Computed values

We ran RPBE//rev-vdW-DF2 on the reaction Al(CH3)3* → Al(CH3)2* + CH3* on Al/Ni-terminated NiAl(110) precovered with 3.0 Me-amd per nm² (1.64 nm² cell, Me-amd: N,N'-dimethylacetamidinate) (remark: the saddle has no imaginary mode on a rigid slab; the reactant is unbound in this method, so this means little) and found that its E_a from the adsorbed reactant is 3.22 eV.
When scission of surface-bound CH₂OH into surface-bound CH₂ and OH on Ir(100) is calculated with RPBE//rev-vdW-DF2, the E_a from the adsorbed reactant is 0.75 eV.
We ran r²SCAN+rVV10//rev-vdW-DF2 on the reaction CHCHCHCHCCH* → CHCHCH* + CHCCH* on Hf/N-terminated HfN(100) (remark: the same calculation in rev-vdW-DF2 missed its lab check) and found that its E_a from the adsorbed reactant is 1.28 eV.
We ran optB88-vdW//rev-vdW-DF2 on the reaction Rh(EtCp)(cod)* → Rh(cyclo[CH2CH2CHCHCH2CHCHCH])(EtCp)* + H* on Rh(111) precovered with 5.7 CO per nm² (1.57 nm² cell, cod: 1,5-cyclooctadiene) (remark: the same calculation in rev-vdW-DF2 missed its lab check on clean surfaces' barriers; the barrier may be too high, as the path starts above the reactants' lowest state) and found that its E_a from the adsorbed reactant is 0.89 eV and its ΔΔE_TS (covered − clean, each vs. gas phase) is -0.87 eV.
When the surface reaction Mo((CH₃)₃CN)2Cl₂(a) → Mo(CH₃C(CH₂)(CH₃)N)((CH₃)₃CN)Cl₂(a) + H(a) on Mo(110) with a preadsorbed O density of 11.4 nm⁻² (lateral cell area: 1.75 nm²) is calculated with rev-vdW-DF2 (remark: this method missed its lab check on clean surfaces' barriers; the layer rearranges into a higher form than its reference, and a lower one may exist; it may split as it lands; the layer has a lower arrangement that the search missed; the barrier may be too high, as the path starts above the reactants' lowest state), the E_a from the adsorbed reactant is 1.60 eV.
When the elementary step Si₃H₈* → SiH₃SiH₂* + SiH₃* on NiSi(111) (Ni/Si termination) precovered with 6.9 Cl per nm² (lateral cell area: 1.16 nm²) is calculated with RPBE//rev-vdW-DF2 (remark: an adsorbed state may be short-lived; the reactant is unbound in this method, so this means little), the E_a from the adsorbed reactant is 2.59 eV.
When the reaction cyclo[C(CHC)CCCHCH]* → cyclo[CCCCHCH]* + CHC* on Ru(10-15) precovered with 8.9 O per nm² (lateral cell area: 1.35 nm²) is calculated with optB88-vdW//rev-vdW-DF2 (remark: the same calculation in rev-vdW-DF2 missed its lab check on clean surfaces' barriers; the layer rearranges into a higher form than its reference, and a lower one may exist; the search may have missed a lower arrangement of the layer), the E_a from the adsorbed reactant is 1.52 eV, the reverse barrier height, E_b,rev, from products at infinite separation on the surface is 0.78 eV and the ΔΔE_TS (covered − clean, each vs. gas phase) is 2.12 eV.
We ran RPBE//rev-vdW-DF2 on the formation of N(CH₃)₂* and SiI₃* from SiI₃N(CH₃)₂* on (101̄1)-oriented hexagonal MoSi₂ with a terminating Si layer (remark: the reactant is unbound in this method, so this means little) and found that its E_a from the adsorbed reactant is 1.58 eV.
We ran RPBE//rev-vdW-DF2 on the dissociation of adsorbed AlH(CH₃)₂Cl into adsorbed AlH(CH₃)Cl and CH₃ on the Al-terminated Ni₂Al₃(101̄1) surface and found that its E_a from the adsorbed reactant is 0.45 eV.
We ran rev-vdW-DF2 on the reaction CoCl2* → CoCl* + Cl* on Si-terminated CoSi2(111) precovered with 3.6 N(CH3)2 per nm² (1.12 nm² cell) (remark: this method missed its lab check on clean surfaces' barriers; the layer rearranges into a higher form than its reference, and a lower one may exist) and found that its E_a from the adsorbed reactant is 0.41 eV, its reverse barrier height, E_b,rev, from products at infinite separation on the surface is 1.00 eV, its TS energy vs. gas-phase reactant is -3.02 eV and its ΔΔE_TS (covered − clean, each vs. gas phase) is 0.30 eV.
When the reaction SiH* → H* + Si* on Si-terminated Mo3Si(110) precovered with 8.9 C per nm² (1.35 nm² cell) is calculated with optB88-vdW//rev-vdW-DF2 (remark: the same calculation in rev-vdW-DF2 missed its lab check on clean surfaces' barriers; the surface itself rearranges; the layer rearranges into a higher form than its reference, and a lower one may exist; the barrier may be far too high, as the path may not begin at the reactant's lowest pose; may include a further rebuilding of the surface), the E_a from the adsorbed reactant is 1.02 eV.
When the reaction Al(hfac)(CH3)2* → Al(CH3)2* + hfac* on Cu(111) (hfac: hexafluoroacetylacetonate) is calculated with optB88-vdW//rev-vdW-DF2 (remark: the same calculation in rev-vdW-DF2 missed its lab check; only an estimate, as no saddle converged), the E_a from the adsorbed reactant is 1.70 eV and the TS energy vs. gas-phase reactant is 0.88 eV.
When Cu(hfac)(cod)* → Cu(cyclo[CCH₂CH₂CHCHCH₂CH₂CH])(hfac)* + H* on Al-terminated θ-CuAl₂(001) at 3.8 C₂H₅ per nm² precoverage (1.83 nm² cell, cod: 1,5-cyclooctadiene, hfac: hexafluoroacetylacetonate) is calculated with optB88-vdW//rev-vdW-DF2 (remark: the same calculation in rev-vdW-DF2 missed its lab check on clean surfaces' barriers; the layer rearranges into a higher form than its reference, and a lower one may exist; an adsorbed state may be short-lived; it may split as it lands; the barrier may be too high, as the path starts above the reactants' lowest state; the surface itself rearranges), the E_a from the adsorbed reactant is 1.31 eV.
When the bond scission of adsorbed CF₄ that gives CF₃* and F* on cobalt (0001) is calculated with RPBE//rev-vdW-DF2, the E_a from the adsorbed reactant is 1.71 eV and the TS energy vs. gas-phase reactant is 1.76 eV.
We ran optB88-vdW//rev-vdW-DF2 on the reaction Ti(cyclo[CCHCHCHCH])* → Ti* + cyclo[CCHCHCHCH]* on Si/Ti-terminated C54-TiSi2(131) (axes a < b < c) (remark: the same calculation in rev-vdW-DF2 missed its lab check; DFT didn't follow the whole path) and found that its E_a from the adsorbed reactant is 1.77 eV.
We ran RPBE//rev-vdW-DF2 on the reaction Zr(CH3)* → Zr* + CH3* on Al-terminated D023-ZrAl3(110) (remark: the saddle has no imaginary mode on a rigid slab) and found that its E_a from the adsorbed reactant is 1.06 eV.